DFT results

| Formula | System | Functional | Remark | E_B(Ga 2p3/2) (adsorbate-free surface E_vac = 0, calibrated to one experimental line) [eV] |
|---|---|---|---|---|
| am-InGaZnO4 with a surface OH concentration of 6.9 per nm² | surface Ga atom (bonded to 4 O; 4.6 Å below the adsorbate-free surface's top heavy atom) beside the adsorbed product of the step O-H* + O-Mg(C5H5)* → (O)2Mg* + CpH (earlier: MgCp2 binds at O-H and loses Cp as CpH), adsorbate coverage of 0.86 per nm² | PBEsol ΔSCF on r²SCAN+rVV10 geometries | its lab check passed, but had no case like this; one small patch, and a learned potential made the glass; the surface is metastable, as it has a lower form; its calibration, in a metal, may not carry over; the product may have lower forms | 1121.58 |